DFT results

Task: estimate the DD-r2SCANH result for Sr2HfSnO6 (Fm-3m, No. 225) (at 10 GPa).
Answer: theoretical band gap E_g 7.53 eV

Q: What does r2SCAN give for SrMgCu2As2 (P-3m1, No. 164)?
A: The enthalpy of formation is -0.69 eV per atom.

Task: estimate the PET-OMat-S (machine-learned potential) result for TaNi4 (R-3m, No. 166).
Answer: enthalpy of formation 0.14 eV per atom

Q: What does PBEsol give for Fe2Pd9Cu (P4/mmm)?
A: The mean atomic volume is 14.0 A^3/atom.

Task: estimate the PBEsol result for GeMg4O5 (I4/mmm, No. 139) (remark: doubtful).
Answer: reflectance R at λ = 589 nm 15.99 %

Task: estimate the PBEsol result for CuGa2SbS2 (I-4m2, No. 119).
Answer: elastic modulus C44 39.48 GPa, Poisson's ratio ν_H in the Hill approximation 0.310, longitudinal acoustic velocity (polycrystalline average) 4.676 km/s, polycrystalline transverse sound velocity 2.455 km/s and elastic Debye temperature θ_D 293.7 K

Q: What does evGW@r2SCAN give for Zn2BiSbO6 (R-3, No. 148)?
A: The theoretical band gap E_g is 4.10 eV.

Q: What does r2SCAN give for YPd5Al2 (I4/mmm) (at 5 GPa)?
A: The theoretical band gap E_g is 0.00 eV.

Q: What does TPSS give for MgLaNi2Ga2 (P-3m1) (+0.8% biaxial strain in the (0001) plane)?
A: The near-Fermi-level density of states (DOS, window half-width ≈ 0.2 eV) is 0.627 states/eV per atom.

Task: estimate the MACE-MPA-0 (machine-learned potential) result for LuMnAl (Imma).
Answer: G_H 44.17 GPa, VRH-averaged elastic modulus E 111.6 GPa, Poisson's ratio ν_H in the Hill approximation 0.264, longitudinal acoustic velocity (polycrystalline average) 4.196 km/s, polycrystalline transverse sound velocity 2.377 km/s and elastic Debye temperature θ_D 299.2 K

Q: What does r2SCAN+D3(BJ) give for Zr3Se2Te4 (P-3m1, No. 164) (-2.25% biaxial strain in the (0001) plane) (remark: doubtful)?
A: The strain energy per atom is 8.987 meV atom⁻¹.

Task: estimate the BLYP result for La3RhCd3Sn2 (P-62m, No. 189).
Answer: near-Fermi-level density of states (DOS, window half-width ≈ 0.2 eV) 0.477 states/eV per atom

Task: estimate the r2SCAN+rVV10 result for ordered Sr2InZn3Sn1.5Ge2.5 (Fmm2, No. 42) (+1.5% biaxial strain in the (001) plane).
Answer: theoretical band gap E_g 0.00 eV

Q: What does WC give for Fe4NiAl5 (P4/mmm, No. 123)?
A: The near-Fermi-level density of states (DOS, window half-width ≈ 0.2 eV) is 0.897 states/eV per atom, the spin polarization around the Fermi energy is -60.44 % and the max. atomic spin moment m_s is 0.724 Bohr magnetons.

Task: estimate the r2SCAN result for Sc5FeTe4 (I4/m) (at 0.5 GPa).
Answer: a-axis lattice constant 9.245 Å, c-axis lattice parameter 5.753 Å, density ρ 5.343 g/cc, average nearest-neighbor distance 2.641 Å and mean distance between the iron site and the 6 closest atoms 2.525 Å

Task: estimate the HSE06 result for Ta6V2Pd (Immm, No. 71) (+1.5% uniaxial strain along [010], other dimensions held).
Answer: near-Fermi-level density of states (DOS, window half-width ≈ 0.2 eV) 0.658 states/eV per atom, strain energy per atom 3.658 meV atom⁻¹ and uniaxial tensile stress (negative in compression) 4.524 GPa

Q: What does r2SCAN give for TiSn2O6 (P-31c, No. 163) (remark: doubtful: a label or description may not fit the structure that was computed)?
A: The relative energy vs. the P-31m ordering with 67% heteroatomic pairs is -54.50 meV atom⁻¹.

Task: estimate the PBEsol result for CaPdBN (P4/nmm, No. 129).
Answer: mean atomic volume 13.2 A^3/atom

Task: estimate the TPSSh result for cubic perovskite LaGaO3.
Answer: absorption edge at α = 10 μm⁻¹ 5.081 eV, reflectance R at λ = 589 nm 14.89 %, refractive index n (λ = 589 nm) 2.257, optical constant k at λ = 589 nm 0.000, refractive index n (λ = 193 nm) 2.455 and optical constant k at λ = 193 nm 0.967

Q: What does mBEEF give for TiCoNi2 (P4/mmm)?
A: The near-Fermi-level density of states (DOS, window half-width ≈ 0.2 eV) is 0.409 states/eV per atom, the mean Fermi speed is 2.350 10⁵ m/s, the spin polarization around the Fermi energy is -87.64 % and the max. atomic spin moment m_s is 0.922 Bohr magnetons.

Task: estimate the vdW-DF-C09 result for Co4AgRu5 (P4/mmm, No. 123) (remark: doubtful).
Answer: total magnetic moment per atom 0.34 Bohr magnetons per atom

Q: What does PBEsol give for AgCuO2 (P21/c, No. 14)?
A: The reflectance R at λ = 589 nm is 50.90 %, the refractive index n (λ = 589 nm) is 2.273, the optical constant k at λ = 589 nm is 2.793, the refractive index n (λ = 193 nm) is 1.536 and the optical constant k at λ = 193 nm is 1.131.

Q: What does HSEsol give for Ti3Mo4 (I4/mmm, No. 139) (-1.6% biaxial strain in the (001) plane)?
A: The near-Fermi-level density of states (DOS, window half-width ≈ 0.2 eV) is 0.754 states/eV per atom, the strain energy per atom is 9.413 meV atom⁻¹ and the average in-plane normal stress (+ tensile, − compressive) is -6.598 GPa.

Task: estimate the PET-OMAD-S (machine-learned potential) result for Mg2IrRhZn4 (Amm2, No. 38).
Answer: G_H 23.30 GPa, VRH-averaged elastic modulus E 64.14 GPa, Poisson's ratio ν_H in the Hill approximation 0.376, longitudinal acoustic velocity (polycrystalline average) 3.877 km/s, polycrystalline transverse sound velocity 1.726 km/s and elastic Debye temperature θ_D 229.8 K